Computed values

Compound  Case  Functional  Bond length averaged over the stretching bonds [Å]  Longitudinal Cartesian force constant between the bonded atoms [eV/Å²]
α-cristobalite SiO₂(101) slab bearing 4.9 single silanols (≡Si-OH) per square nanometer of surface  band of the symmetric B-O stretch of OH bonded to B (mixed with the Si-O stretch of O bonded to B and Si; motion of the slab's own bonds; one mode per cell) at the reacting site before the step B-O-H* + HfCl4 → B-O-HfCl3* + HCl (earlier: BCl3 binds at O-H and loses Cl as HCl, then H2O replaces the grafted group's Cl with OH, releasing HCl (twice)), 1.6 nm² supercell  r²SCAN+rVV10  1.371  28.6